Calculated properties

triclinic HgVO3 [P-1]; rev-vdW-DF2 (remark: doubtful); conduction-band effective mass 1.48 m_e
hexagonal ZrSe2 (zirconium diselenide) [P63/mmc], neutral Zr vacancy defect (site 1 of 2), supercell of 36 atoms, under selenium-rich conditions; HSE06+D3(BJ) (remark: doubtful: it includes the strain energy of another functional's geometry); ΔEf 2.64 eV
monoclinic Mg2V2O7 (magnesium pyrovanadate) [C2/m], (110) surface, slab thickness = 10.1 Å; MS1; E_vac − E_CBM 4.29 eV
monoclinic Y3Au2Ge4 (010) surface [C2/m], slab thickness = 8.7 Å; r2SCAN; density of states N(E) averaged over approximately EF ± 0.2 eV 0.333 states/eV per atom
SrS3 [Aea2], (010) surface, 12.1 Å film; r2SCAN; specific surface energy 0.32 J m⁻²
triclinic Ba4Sn2Bi5 [P-1]; r2SCAN; density of states N(E) averaged over approximately EF ± 0.4 eV 0.466 states/eV per atom
tetragonal TiTe (titanium monotelluride) [I41md], neutral N interstitial defect, supercell of 36 atoms, under titanium-rich conditions; HSE06 (remark: doubtful: it includes the strain energy of another functional's geometry); ΔEf -0.42 eV
monoclinic MgCd2Zn3Te6 [Cm]; r2SCAN; a-axis length 14.91 Å; b 4.465 Å; c lattice constant 12.62 Å
monoclinic CdHg4Se3Te2 [Cm], neutral Hg vacancy defect (site 1 of 4), 30-atom simulation cell; HSE06; calculated widest gap in the density of states around EF 0.412 eV; calculated ε(lowest unoccupied) − ε(highest occupied) 0.000 eV
orthorhombic PtPdSi (010) surface [Amm2], slab thickness = 9.3 Å; PET-OMAD-S (machine-learned potential) (remark: doubtful: the cells may differ in a second way, such as a distortion that only some of them made, so their differences needn't come from the stated change); specific surface energy 2.05 J m⁻²
monoclinic Li3NbO4 (lithium orthoniobate) [P2/c], Pb atom occupying a Li lattice site (site 2 of 3), 1/12 substitution; PBEsol; substitutional energy 5.95 eV
MgZnSSe [P63mc], neutral Mg vacancy, 32-atom cell, from the pure elements; PET-OMat-S (machine-learned potential); ΔEf 5.15 eV